Calculated properties

Compound; Space group; System; Theory; Remark; Result
zirconium hafnium silicide ZrHf3Si4; Pmm2, No. 25; same cell size and shape as ZrTi3Si4; DFT-LDA; -; near-Fermi-level density of states (DOS, window half-width ≈ 0.2 eV) 0.379 states/eV per atom
CuSn3O4; P4mm; +1.6% biaxial strain in the (001) plane, other dimensions held; r2SCAN+rVV10; -; near-Fermi-level density of states (DOS, window half-width ≈ 0.2 eV) 0.210 states/eV per atom
niobium vanadium nitride NbVN2; P4/mmm, No. 123; -; WC; -; "near-Fermi-level density of states (DOS, window half-width ≈ 0.2 eV) 0.729 states/eV per atom; mean magnitude of the group velocity on the Fermi surface 4.865 10⁵ m/s"
platinum iridium germanide PtIrGe2; Pmc2_1, No. 26; biaxially strained by +0.8% in the (001) plane; DFT (PBEsol); -; "near-Fermi-level density of states (DOS, window half-width ≈ 0.2 eV) 0.161 states/eV per atom; total energy per atom referenced to zero strain 1.670 meV atom⁻¹; avg. in-plane stress (+ = tension) 2.235 GPa"
trigonal BaSi2; P-3m1; -; RPBE; -; "near-Fermi-level density of states (DOS, window half-width ≈ 0.2 eV) 0.318 states/eV per atom; mean magnitude of the group velocity on the Fermi surface 5.539 10⁵ m/s"
AuCuIn; P63/mmc; -; DFT (PBE); -; near-Fermi-level density of states (DOS, window half-width ≈ 0.2 eV) 0.189 states/eV per atom
dilithium cuprate; C2/c, No. 15; uniaxial strain ε = -0.5% along [100]; DFT (PBEsol); -; "near-Fermi-level density of states (DOS, window half-width ≈ 0.2 eV) 0.686 states/eV per atom; total energy per atom referenced to zero strain 0.087 meV atom⁻¹; uniaxial stress (+ tensile, − compressive) -0.583 GPa"
cubic Laves phase NaAu2; -; -; DFT-LDA; -; "near-Fermi-level density of states (DOS, window half-width ≈ 0.2 eV) 0.215 states/eV per atom; arithmetic mean of the Voigt and Reuss shear moduli 35.42 GPa; E_VRH 94.57 GPa; c11 128.5 GPa; c12 78.94 GPa; c44 45.03 GPa"
LaZn2; Imma; -; r2SCAN meta-GGA; -; near-Fermi-level density of states (DOS, window half-width ≈ 0.2 eV) 0.802 states/eV per atom
magnesium rhenium nitride Mg4ReN4; P-43m, No. 215; -; DFT-LDA; -; "near-Fermi-level density of states (DOS, window half-width ≈ 0.2 eV) 0.883 states/eV per atom; highest spin magnetic moment among all atomic sites 0.032 μ_B"
Co1 Ge1 Ni1 Si1; P2_1, No. 4; -; DFT-LDA; -; near-Fermi-level density of states (DOS, window half-width ≈ 0.2 eV) 0.480 states/eV per atom
lithium lanthanum cadmium phosphide LiLaCdP2; Pmmm, No. 47; -; DFT-LDA; doubtful; near-Fermi-level density of states (DOS, window half-width ≈ 0.2 eV) 0.244 states/eV per atom
intermetallic Fe2AgCo; Cmmm, No. 65; -; DFT-LDA; -; "near-Fermi-level density of states (DOS, window half-width ≈ 0.2 eV) 0.696 states/eV per atom; spin polarisation in the vicinity of the Fermi level -45.44 %; highest spin magnetic moment among all atomic sites 2.644 μ_B"
C54 TiSi2; Fddd; +1.5% uniaxial strain along [100], other dimensions held; r2SCAN meta-GGA; -; near-Fermi-level density of states (DOS, window half-width ≈ 0.2 eV) 0.349 states/eV per atom
Pb3 S2 Te2 Zn1; P4/mmm, No. 123; -; WC; -; near-Fermi-level density of states (DOS, window half-width ≈ 0.2 eV) 0.248 states/eV per atom
intermetallic Fe2PtCo; Cmmm, No. 65; -; DFT-LDA; -; "near-Fermi-level density of states (DOS, window half-width ≈ 0.2 eV) 0.980 states/eV per atom; mean magnitude of the group velocity on the Fermi surface 2.934 10⁵ m/s; spin polarisation in the vicinity of the Fermi level -43.10 %; highest spin magnetic moment among all atomic sites 2.607 μ_B"
intermetallic TaNi3; Pmmn, No. 59; ε = +1.5% along [001], all other strain components zero; DFT (PBE); -; "near-Fermi-level density of states (DOS, window half-width ≈ 0.2 eV) 0.633 states/eV per atom; total energy per atom referenced to zero strain 2.754 meV atom⁻¹; uniaxial stress (+ tensile, − compressive) 4.953 GPa"
C1 N2 Ta1 V2; Amm2, No. 38; same cell size and shape as TaW2CN2; r2SCAN meta-GGA; -; near-Fermi-level density of states (DOS, window half-width ≈ 0.2 eV) 0.667 states/eV per atom
intermetallic CdZrBi2; R-3m, No. 166; -; DFT-LDA; -; "near-Fermi-level density of states (DOS, window half-width ≈ 0.2 eV) 0.475 states/eV per atom; mean magnitude of the group velocity on the Fermi surface 6.261 10⁵ m/s"
yttrium rhenium ruthenium silicide YReRu2Si2; Cmmm, No. 65; -; DFT-LDA; -; near-Fermi-level density of states (DOS, window half-width ≈ 0.2 eV) 0.830 states/eV per atom
intermetallic Li3Ag3Sn2; Pmm2, No. 25; +2% biaxial strain in (001), no Poisson relaxation; r2SCAN meta-GGA; -; "near-Fermi-level density of states (DOS, window half-width ≈ 0.2 eV) 0.258 states/eV per atom; total energy per atom referenced to zero strain 5.475 meV atom⁻¹; avg. in-plane stress (+ = tension) 2.321 GPa"
In2CN; R-3m; -; DFT (PBE); -; near-Fermi-level density of states (DOS, window half-width ≈ 0.2 eV) 0.362 states/eV per atom
intermetallic Ti2CuAl; P4/mmm, No. 123; biaxially strained by +1% in the (001) plane; DFT (PBEsol); -; near-Fermi-level density of states (DOS, window half-width ≈ 0.2 eV) 0.977 states/eV per atom
silver aluminum antimonide Ag6AlSb; Pmm2, No. 25; ε = +2% along [010], all other strain components zero; DFT (PBE); -; "near-Fermi-level density of states (DOS, window half-width ≈ 0.2 eV) 0.287 states/eV per atom; total energy per atom referenced to zero strain 1.984 meV atom⁻¹; uniaxial stress (+ tensile, − compressive) 1.635 GPa"
intermetallic WMoIrPt; Pmm2, No. 25; -; RPBE; -; "near-Fermi-level density of states (DOS, window half-width ≈ 0.2 eV) 0.511 states/eV per atom; mean magnitude of the group velocity on the Fermi surface 5.273 10⁵ m/s"
Ir4GeSi3; R3; -; DFT (PBEsol); doubtful; near-Fermi-level density of states (DOS, window half-width ≈ 0.2 eV) 0.099 states/eV per atom
Ta2WMo2C5; P3m1; +2% biaxial strain in the (0001) plane; DFT (PBEsol); -; "near-Fermi-level density of states (DOS, window half-width ≈ 0.2 eV) 0.419 states/eV per atom; total energy per atom referenced to zero strain 18.02 meV atom⁻¹; avg. in-plane stress (+ = tension) 13.98 GPa"
Ge3 Sn1; P2/m, No. 10; -; DFT (PBE); -; near-Fermi-level density of states (DOS, window half-width ≈ 0.2 eV) 0.088 states/eV per atom
intermetallic Ru2PtNi; P4/mmm, No. 123; -; revPBE; -; "near-Fermi-level density of states (DOS, window half-width ≈ 0.2 eV) 1.657 states/eV per atom; mean magnitude of the group velocity on the Fermi surface 3.064 10⁵ m/s"
gold vanadium oxide Au4VO4; I-42m, No. 121; uniaxial strain ε = +2% along [001]; DFT (PBEsol); -; "near-Fermi-level density of states (DOS, window half-width ≈ 0.2 eV) 0.367 states/eV per atom; total energy per atom referenced to zero strain 0.903 meV atom⁻¹; uniaxial stress (+ tensile, − compressive) 1.090 GPa"
hafnium tantalum nitride HfTa2N3; P-3m1, No. 164; -; DFT (PBEsol); -; near-Fermi-level density of states (DOS, window half-width ≈ 0.2 eV) 0.365 states/eV per atom
ZrVS2Se2; P-3m1; -; DFT (PBEsol); -; "near-Fermi-level density of states (DOS, window half-width ≈ 0.2 eV) 0.423 states/eV per atom; spin polarisation in the vicinity of the Fermi level 60.47 %; highest spin magnetic moment among all atomic sites 1.144 μ_B"